[ωB97M-V/SMD//B3LYP-D4] the aqueous cleavage of the Si-O bond of SiF-O at a bridgehead of the cage Si(OSiH2O)3SiH (a cluster model of SiO2) by H3PO4, 3 further explicit waters, etchant at 1 mol/L, associative path (remark: this method missed its lab check; the change with temperature is unreliable): Gibbs energy barrier at 80 °C (largest rise from the reactants or any minimum reached first) = 74.1 kJ/mol, log10 of the Eyring rate per bond in s⁻¹ (80 °C, 1 mol/L of etchant) = 1.9, Gibbs energy barrier at 160 °C (largest rise from the reactants or any minimum reached first) = 92.5 kJ/mol, log10 of the Eyring rate per bond in s⁻¹ (160 °C, 1 mol/L of etchant) = 1.8
[rev-vdW-DF2] HfSi(210) surface reaction CH2CCHC* → CHCCHC* + H* (Si-terminated slab, cell edges b < c < a) (remark: not checked against measurements): reaction energy (each species adsorbed separately) = 0.62 eV
[HSE06 on r²SCAN geometries] amorphous In-Ga-O with In:Ga = 1:5, Ga atom (bonded to 4 O; 3.05 Å from the defect) at an O vacancy (charge +2; the missing O was bonded to 1 In and 2 Ga; nearest metals Ga at 2.1 Å, In at 2.3 Å, Ga at 3.1 Å, Ga at 3.5 Å and In at 3.6 Å) (remark: such values missed their lab check; a learned potential made the glass): quadrupole coupling C_Q of ⁷¹Ga = -33.1 MHz
[PBEsol on r²SCAN geometries] Re substituting for Zr in amorphous Zr41Si11N48, averaged over the different sites (remark: not checked against measurements; a learned potential made the glass): substitution energy (against bulk Re and bulk Zr) = 3.83 eV
[r²SCAN on HSE06 geometries] zircon (ZrSiO4), vacancy–fluorine defect pair (V_O–F_O), charge 0, spin 1/2, about Cs symmetry, nucleus: F with 2 Zr at 2.09 to 2.28 Å and 1 Si at 2.33 Å, part of the defect, 2.33 Å from the atom with the most spin (remark: this charge is never the stable one; in a test radical the isotropic part was over 25% off the all-electron value): isotropic ¹⁹F hyperfine coupling a = 404 MHz, axial ¹⁹F hyperfine coupling b (A∥ = a + 2b) = 46.6 MHz
[r²SCAN+rVV10] a-CaMgSi2O6, reaction Si-O + NH3 → Si-NH2 + H-O of one molecule with one Si-O bond, in the transition-state structure for one 1.7 Å bond of the attacked SiO5 unit, selected for a low-energy TS, the leaving O bridging 2 Si at an angle of 126° (remark: a learned potential made the glass; other bonds change too): distance from the attacked Si to the leaving O = 2.36 Å, distance from the attacked Si to the molecule's N = 1.92 Å, distance from the molecule's N to the transferred H = 1.04 Å, distance from the leaving O to the transferred H = 1.65 Å
[HSE06 on r²SCAN geometries] amorphous Ga-Zn oxide (Ga:Zn = 1:2), Zn atom (bonded to 5 O; 3.94 Å from the defect) at an O vacancy (charge 0; the missing O was bonded to 1 Ga and 3 Zn; nearest metals Ga at 1.4 Å, Zn at 1.6 Å, Zn at 2.2 Å, Zn at 2.3 Å and Zn at 3.2 Å) (remark: such values missed their lab check; a learned potential made the glass): quadrupole coupling C_Q of ⁶⁷Zn = 26.1 MHz
[r²SCAN on HSE06 geometries] diamond cubic Si, bismuth at a substitutional site, charge 0, spin 1/2, about Td symmetry, nucleus: Si with 4 Si at 2.36 Å, 6.8 Å from the atom with the most spin, mean of 4 alike (remark: the cell is far too small for this state): net spin on the atom (in its Voronoi cell) = 0.002 electrons
[r2SCAN meta-GGA] an N vacancy with added F near the interface of Si3N4 on the polar faces of Al0.25Ga0.75N, 1.2 Å into the amorphous Si3N4 from interface 1, the metal face, (0001), of Al0.25Ga0.75N against Si3N4 (remark: one site in one model; the same calculation in HSE06 missed its lab check): transition level above valence band of Al0.25Ga0.75N (+2/0) = 1.90 eV
[DD-r²SCAN] bixbyite In2O3, oxygen–tungsten defect pair (O_i–W_In), charge-state-specific ground-state geometry (remark: not checked against measurements): relaxation volume (charge +1, Fermi level at the valence band top) = 1.4 Å³, relaxation volume (charge +1, Fermi level at the conduction band bottom) = 7.1 Å³, slope of the formation energy with tensile biaxial strain in the (001) plane (charge +1, Fermi level at the valence band top, minimum over orientations) = -39 meV/%, slope of the formation energy with tensile biaxial strain in the (001) plane (charge +1, Fermi level at the valence band top, maximum over orientations) = -2 meV/%, slope of the formation energy with tensile strain under uniaxial stress along [110] (charge +1, Fermi level at the valence band top, minimum over orientations) = -41 meV/%, slope of the formation energy with tensile strain under uniaxial stress along [110] (charge +1, Fermi level at the valence band top, maximum over orientations) = 40 meV/%
[r2SCAN meta-GGA] amorphous In-Ga-Zn oxide (In:Ga:Zn = 1:4:1), O atom (bonded to 1 In, 1 Ga and 1 Zn; 3.85 Å from the defect) at an O vacancy (charge +2; the missing O was bonded to 1 In and 3 Ga; nearest metals Ga at 2.1 Å, Ga at 2.2 Å, Ga at 2.3 Å, In at 2.5 Å and Ga at 3.1 Å) (remark: such values missed their lab check; a learned potential made the glass; includes a lasting rearrangement of the glass): quadrupole coupling C_Q of ¹⁷O = 5.18 MHz, field-gradient asymmetry η = 0.48
[r2SCAN meta-GGA] baddeleyite-type HfO2, copper–strontium defect pair (Cu_i–Sr_Hf), net charge +1 e (remark: such values missed their lab check): initial-state O 1s binding-energy shift from the perfect crystal (one atom 3.1 Å from the defect's centre, the lower in value of 2 sorts there) = 0.27 eV, initial-state O 1s binding-energy shift from the perfect crystal (mean over 2 atoms 3.1 Å from the defect's centre, the higher in value of 2 sorts there) = 1.58 eV, initial-state O 1s binding-energy shift from the perfect crystal (one atom 3.5 Å from the defect's centre) = -0.21 eV, initial-state O 1s binding-energy shift from the perfect crystal (one atom 3.8 Å from the defect's centre) = -0.32 eV, initial-state O 1s binding-energy shift from the perfect crystal (one atom 4.1 Å from the defect's centre) = 0.52 eV, initial-state O 1s binding-energy shift from the perfect crystal (one atom 4.7 Å from the defect's centre) = 0.49 eV
[HSE06 on r²SCAN geometries] amorphous Ga-Zn-O with Ga:Zn = 2:1, O atom (bonded to 1 Ga and 2 Zn; 3.05 Å from the defect) at an O vacancy (charge 0; the missing O was bonded to 2 Ga and 1 Zn; nearest metals Ga at 1.5 Å, Ga at 1.6 Å, Zn at 3.3 Å, Ga at 3.3 Å and Ga at 3.5 Å) (remark: such values missed their lab check; a learned potential made the glass): quadrupole coupling C_Q of ¹⁷O = 4.14 MHz
[r2SCAN meta-GGA] SiO2 on Si(001) (model 2), Si dangling bond (backed by three Si, a centre of the Pb family) with added H near the interface, 1.3 Å into the Si from interface 2 (remark: one site in one model; a lower structure may be missing; the same calculation in HSE06 missed its lab check): passivation reaction energy (negative if exothermic) exchanging atoms with H2 molecules (Fermi level at mid-gap of Si) = -1.08 eV
[optB88-vdW//rev-vdW-DF2] the reaction Ir(EtCp)(chd)* → Ir(cyclo[CH2CHCHCHCHCH])(EtCp)* + H* on Ir(111) precovered with 3.7 NH per nm², 1.61 nm² cell, chd: 1,3-cyclohexadiene (remark: the same calculation in rev-vdW-DF2 missed its lab check on clean surfaces' barriers; the layer has a lower arrangement that the search missed; the search may have missed a lower arrangement of the layer; any barrier to entering the layer is left out): energy of the transition state relative to the gas-phase reactant = -0.11 eV
[r²SCAN+rVV10] (101)-oriented alpha-cristobalite SiO2 with 4.9 Q3 Si-OH surface sites per nm², band of the O-H stretch of hydrogen-bonded OH bonded to Si (one mode per cell) at the reacting site after the step O-HfCl(OH)2* + H2O → O-Hf(OH)3* + HCl (earlier: HfCl4 binds at O-H and loses Cl as HCl, then H2O replaces the grafted group's Cl with OH, releasing HCl (twice)), cell area 1.6 nm² (remark: the product may have lower forms): mean length of the stretching bonds = 0.984 Å, Cartesian force constant between the bond's two atoms (along the bond) = 39.0 eV/Å², hydrogen-bond length from H to O = 1.77 Å
[TASK on r²SCAN geometries] C-doped InAlP2 (P-4m2, 1.4×10²¹ cm⁻³, 12.5% of In sites substituted), long-range-ordered alloy, q = 0 dopant with periodic images, r2SCAN lattice of the undoped host, site point group m, no SOC (remark: not checked against measurements; another form is close in energy, and other methods may prefer it; the valence band edge is ill-defined): theoretical mean energy of the second-lowest minority-spin impurity band in the gap (above the valence band edge) = 1.76 eV, theoretical bottom of the second-lowest minority-spin impurity band in the gap (above the valence band edge) = 1.52 eV, theoretical top of the second-lowest minority-spin impurity band in the gap (above the valence band edge) = 1.87 eV, filling of the second-lowest minority-spin impurity band in the gap = 0.0 %, share on C of the second-lowest minority-spin impurity band in the gap = 36 %, share on C's neighbors of the second-lowest minority-spin impurity band in the gap = 23 %
[r²SCAN-D4/SMD//B3LYP-D4] Si nitride Si-N bond cleavage by HF2⁻ (Si(NHSiH3)(OH)2-NHSiH3 cluster, aqueous phase), etchant conc. 1 M, 3 added explicit waters, 2nd alternate to the lowest path located, associative type (remark: this method missed its lab check; ωB97M-V's Si-N barriers are far below those from measured etch rates): Gibbs energy barrier at 25 °C (largest rise from the reactants or any minimum reached first) = 45.4 kJ/mol
[r²SCAN-D4//ωB97X-D3(BJ)] protolytic ligand substitution of SnCl4(g) with CH3CH(CH3)OH(g) that produces Sn(CH3CH(CH3)O)Cl3(g) and releases HCl(g): reaction enthalpy at 298 K = 43.0 kJ/mol
[rev-vdW-DF2 on r²SCAN+rVV10 geometries] one Ne atom on free-standing graphene with a trivacancy, saddle-point configuration for penetration (remark: the spin state depends on the k-mesh): net spin moment = 0.96 μB
[r²SCAN+rVV10] AlN(10-10), with one NH2 on each top Al and one H on each top N, band of the antisymmetric N-C stretch of CH3 bonded to N (the higher in wavenumber of 2 such; 2 modes per cell) at the reacting site after the step N-H* + Hf(NMe2)4 → N-Hf(NMe2)3* + HNMe2, 0.9 nm² cell (remark: the product may have lower forms): mean length of the stretching bonds = 1.446 Å
[RPBE ΔSCF on r²SCAN+rVV10 geometries] pristine tantalum (110) substrate, surface Ta atom (bonded to 10 Ta, and to N of the adsorbate; 0.3 Å above the adsorbate-free surface's top heavy atom; one of 2 alike) beside reacted SiH(NMe2)3 (split into C6H18N3Si (on Ta) and H (on Ta)), θ = 0.81 nm⁻² (remark: its lab check passed, but had no case like this; other products may be lower): core-level Ta 4f7/2 binding energy (from the Fermi level, calibrated to one measured line) = 22.20 eV, core-level Ta 4f7/2 binding-energy shift (relative to the substrate's own line) = 0.63 eV
[HSE06 on r²SCAN geometries] amorphous Ga-Zn-O with Ga:Zn = 1:1, Ga atom (bonded to 4 O; 3.23 Å from the defect) at an O vacancy holding one H (charge +1; as H on metal; the missing O was bonded to 2 Ga and 1 Zn; nearest metals Ga at 1.6 Å, Ga at 2.0 Å, Zn at 2.5 Å, Zn at 3.1 Å and Zn at 3.3 Å) (remark: such values missed their lab check; a learned potential made the glass): quadrupole coupling C_Q of ⁷¹Ga = 18.1 MHz
[HSE06 (relaxed in HSE06)] hydrogen interstitial (H_i) in a-In-Ga-Sn-O with In:Ga:Sn = 4:1:1, mean value over the sites (remark: a learned potential made the glass; not checked against measurements; the RPA puts such levels lower in energy): transition level below conduction band (+1/-1, counting only the hydride at -1) = -1.33 eV